Calculated properties

the scandium titanium nitride ScTi$_{3}$N$_{4}$ (R-3m, #166) was studied in linear response in r²SCAN, where its electron-phonon coupling constant λ (r2SCAN) equals 0.61.
Within PBEsol+DMFT at 600 K with a fixed double counting, paramagnetic, the titanium molybdenum boride TiMoB$_{2}$ (Pmc2$_{1}$, #26) (double counting: fixed, bands: pbesol, kelvin: 600) is found to have a DMFT gap in the paramagnetic phase of 0.0 eV, a DMFT mass enhancement of 1.10, a linear specific-heat coefficient γ (DMFT, per f.u.) of 1.9 mJ/(mol K²), a max. long-lived local moment m$_{z}$ (DMFT, PM phase) of 0.10 Bohr magnetons and a max. local √⟨m_z²⟩ (DMFT) of 1.72 Bohr magnetons.
the yttrium iron boride YFe$_{5}$B$_{2}$ (Immm, #71) was studied in PBEsol+DMFT at 600 K with a fixed double counting, paramagnetic, where its DMFT gap in the paramagnetic phase equals 0.0 eV, its DMFT mass enhancement equals 3.17, its linear specific-heat coefficient γ (DMFT, per f.u.) equals 132.2 mJ/(mol K²), its max. local √⟨m_z²⟩ (DMFT) equals 2.15 Bohr magnetons and its max. long-lived local moment m$_{z}$ (DMFT, PM phase) equals 1.38 Bohr magnetons.
Within r²SCAN+DMFT at 600 K with a fixed double counting, eta-Mn$_{3}$W$_{3}$C is found to have a relative DMFT spectral weight of the magnetic ions at the poorer gap edge (taken as 0 for no gap or a gap set by a wide band) of 0.00 %.
La4MgMo2O12 (P-1) was studied in HSE06 hybrid DFT, where its formation energy per atom equals -2.94 eV atom⁻¹.
Within r2SCAN meta-GGA, the (010) face of aluminum iridium oxide Al$_{2}$IrO$_{6}$ (Pnnm, #58) is found to have a surface energy γ of 1.00 J m⁻².
Within r²SCAN+rVV10, arsenic triselenide (C2/m, #12) is found to have a calculated minimum direct energy gap of 0.80 eV. As measured, As2Se3 (phase not stated) has a smallest direct gap of 2.0 eV (single crystal, 300 K, optical absorption).
AgCrTiS4 (I212121) was studied in r2SCAN meta-GGA, where its mass per unit volume equals 4.14 g cm⁻³, its energy above the convex hull of competing phases equals 4 meV atom⁻¹ and its cohesive energy (E$_{coh}$) equals 4.33 eV atom⁻¹.
CaSiN2 (Cmce) was studied in r²SCAN, harmonic, where its lowest Γ-point optical phonon frequency (r2SCAN, negative if imaginary) equals -73 cm^-1, its maximum Γ-point phonon frequency ω$_{max}$ (r²SCAN, no non-analytic term correction) equals 1091 cm^-1, its min. cell-doubling phonon freq. (r2SCAN, imaginary as negative) equals -102 cm^-1, its most negative vibrational frequency with the r2SCAN meta-GGA (0 if all frequencies are real) equals -102 cm^-1 and its highest lattice vibrational frequency from the r2SCAN meta-GGA equals 1094 cm^-1.
YRu2Si2 (I4/mmm) (no spin) was studied in r2SCAN meta-GGA, where its G-modulus equals 88 GPa and its Young's modulus of elasticity equals 223 GPa.
Within r2SCAN meta-GGA, olivine-type Mg$_{2}$SiS$_{4}$ is found to have a bulk elastic modulus of 60 GPa.
Within G₀W₀@HSE06 with spin-orbit coupling, Ge4Sb2Te7 (R-3m) is found to have an E$_{inv}$ (G0W0, negative for inverted bands) of 0.33 eV and a G₀W₀ margin of the topological class of 0.33 eV.